We ran DD-r²SCANH on PbGe2Te3 [Cm] (+1% biaxial strain in the (001) plane) and found that its theoretical smallest direct gap is 1.230 eV.

We ran HSE06 on SrCaSn2O6 [Pmc21] (on the lattice of SrCaPb2O6) and found that its theoretical smallest direct gap is 2.843 eV.

When NiLi2O2 [Immm] is calculated with r²SCAN+rVV10, the theoretical band gap is 1.22 eV.

When VAsO5 [P4/nmm] is calculated with rVV10, the bulk modulus is 67 GPa.

We ran PBEsol on InZnMg [F-43m] and found that its volume is 21.3 Å³ per atom.

When Li4Cs2Br5Cl [I-42m] (strained +2.4% in shear between [100] and [001]) is calculated with HSE06, the theoretical band gap is 5.88 eV.

We ran HSE06 on HfSnO3 [R3m] (-3% (0001) biaxial strain) and found that its theoretical band gap is 3.73 eV.

We ran vdW-DF2 on Sn2Rh [Fm-3m] and found that its elastic constant C44 is 17.12 GPa, its Poisson's ratio (Hill average) is 0.363, its longitudinal speed of sound in a polycrystal is 3.489 km/s, its transverse speed of sound in a polycrystal is 1.615 km/s and its elastic Debye temperature is 186.3 K.

We ran BLYP on CuTaSi2 [P4/nmm] (lattice fixed to that of HfCuSi2) and found that its density of states within about 0.2 eV of the Fermi level is 0.239 states/eV per atom.

When Sr2LiNS [P4/mmm] is calculated with WC, the theoretical smallest direct gap is 0.386 eV.

When Au2C [P6_3/mmc] is calculated with MS-B86bl, the density of states within about 0.2 eV of the Fermi level is 0.384 states/eV per atom.

We ran CAM-B3LYP on CdRb2F2I2 [I4/mmm] (-0.5% (001) biaxial strain) and found that its theoretical band gap is 6.42 eV.

We ran HSE06 on HgAu2Cl2Br2 [C2] (lattice fixed to that of Ag2HgCl2Br2) and found that its theoretical smallest direct gap is 3.091 eV.

When HgRuSr2O6 [C2/m] (lattice fixed to that of Sr2RuZnO6) is calculated with PBEsol+DMFT, the largest lasting moment of a d shell in the paramagnet is 1.743 μB and the largest instantaneous moment of a d shell is 2.260 μB.

We ran r²SCAN on Mo3TaNb2 [Cmm2] and found that its electron-phonon coupling constant λ is 0.427 and its electrons' mean free path at 300 K is 9.174 nm.

We ran MACE-MPA-0 (machine-learned potential) on AlCdAuTe3 [Cm] and found that its shear modulus (Hill average) is 12.42 GPa, its Young's modulus (Hill average) is 33.92 GPa, its Poisson's ratio (Hill average) is 0.365, its longitudinal speed of sound in a polycrystal is 3.111 km/s, its transverse speed of sound in a polycrystal is 1.433 km/s and its elastic Debye temperature is 150.0 K.

When PtBa2Si [R3m] is calculated with PET-OMAD-S (machine-learned potential), the volume is 36.5 Å³ per atom.

When AgNi3Fe2 [P4/mmm] is calculated with PBEsol+SOC, the magnetic moment is 1.14 μB per atom.

We ran SevenNet-0 (machine-learned potential) on Al3PtY3Si2 [P-62m] and found that its lowest optical phonon at the zone centre (negative if imaginary) is 60.56 cm⁻¹.

When Al2ZnCuAu2Ti2 [P-4m2] (lattice fixed to that of Sc2Au2CuZnAl2) is calculated with r²SCAN, the mean distance to the nearest neighbour is 2.759 Å and the mean distance from the Ti site to its 8 nearest neighbours is 2.776 Å.

When CuAu2FrSe2 [C2/m] (uniaxial strain ∥ [010]: -1%) is calculated with r²SCAN, the static dielectric constant is 7.5.

We ran PET-OMat-S (machine-learned potential) on PdCoNb [Imm2] (remark: doubtful: the cell and its end members may not have kept one structure) and found that its energy of mixing from NbPd2 and NbCo2 in the Immm structure is 42.30 meV/atom.

When CaO3 [Aea2] (+1.5% (001) biaxial strain) is calculated with r²SCAN, the lattice constant a is 5.741 Å, the lattice constant b is 6.171 Å, the lattice constant c is 5.530 Å, the density is 2.986 g/cm³, the mean distance to the nearest neighbour is 1.683 Å and the shortest distance from Ca to its first shell of neighbours is 2.390 Å.

When Rh2Mn [C2/m] is calculated with SevenNet-0 (machine-learned potential) (remark: not the ground state), the lowest optical phonon at the zone centre (negative if imaginary) is 94.90 cm⁻¹.

We ran BLYP+SOC on K2NaCl3 [I4/mmm] (remark: doubtful: it includes the strain energy of another functional's geometry) and found that its formation energy is -1.98 eV per atom.

When AgNi3 [Pmm2] is calculated with PBEsol, the theoretical band gap is 0.00 eV.

We ran r²SCAN on AlCu2W [P4mm] and found that its density is 10.61 g/cm³, its mean distance to the nearest neighbour is 2.542 Å, its lattice constant a is 2.753 Å, its lattice constant c is 6.979 Å and its mean distance from the W site to its 12 nearest neighbours is 2.733 Å.

When K2SiGeH6 [Pm] is calculated with HSE06, the theoretical smallest direct gap is 3.179 eV.

When HfSnSi2O8 [P2/m] is calculated with r²SCAN, the volume is 10.0 Å³ per atom.

We ran WC on GaZn3La [I4mm] and found that its density of states within about 0.2 eV of the Fermi level is 0.409 states/eV per atom.

When BeO [P63/m] (at 6 GPa) is calculated with r²SCAN, the change in volume is -3.141 %.

We ran HSE12s on InPtRhSc [I-4m2] and found that its theoretical band gap is 0.00 eV.